rhombohedral Zr6CBi [R-3, #148] / HISS (remark: without LO-TO splitting) / highest phonon wavenumber at q = 0 (without LO–TO splitting): 622 cm⁻¹